According to r²SCAN+rVV10, a freestanding HfO₂ membrane with (010) faces and 6 cation layers, derived from the polar oIII polymorph (Pca2_1) (polar axis along c, 2 O per surface replaced by 2 F each, per 26 Å² cell) (remark: not checked against measurements) has an E_surf (mean of both faces, relative to the crystal and free HF and H2O at 0 K) of -1.0 J/m², an E_form referenced to monoclinic P21/c bulk and free molecular HF and H₂O at 0 K of -238.8 meV per cation, a ΔE_bulk of the parent phase relative to the m-phase (P21/c) of 44.8 meV per cation, a reaction energy relative to the bare film per O replaced by 2 F, consuming HF and releasing H₂O (negative if favorable) of -2.765 eV, a magnitude of the vacuum-level offset between the two faces of 0.00 eV and a ΔIP vs. bare film (bulk VBM reference, mean of both surfaces) of -0.17 eV.
According to one-shot HSE06 on r²SCAN+rVV10 orbitals and geometries, a slab model of the monoclinic Hf₀.₅Zr₀.₅O₂ (111) surface (P21/c, free-standing, 5 cation layers) (alternate-plane Hf/Zr ordering, ε_biaxial = -3%, bare surfaces) (remark: not checked against measurements) has an E_surf (mean of both faces, relative to the equally strained crystal) of 1.2 J/m², an energy with respect to strain-free monoclinic bulk (P21/c) of 411.6 meV per cation and a relative energy of the identically strained bulk counterpart (unstrained monoclinic P21/c bulk taken as zero) of 76.8 meV per cation.
At the LDA on r²SCAN+rVV10 geometries level, a slab model of the monoclinic ZrO₂ (011) surface (P21/c, free-standing, 8 cation layers) (+3% in-plane biaxial strain, unpassivated) (remark: not checked against measurements) shows an E_surf (mean of both faces, relative to the equally strained crystal) of 1.5 J/m², an energy with respect to strain-free monoclinic bulk (P21/c) of 576.1 meV per cation, a relative energy of the identically strained bulk counterpart (unstrained monoclinic P21/c bulk taken as zero) of 90.6 meV per cation and a magnitude of the vacuum-level offset between the two faces of 0.00 eV.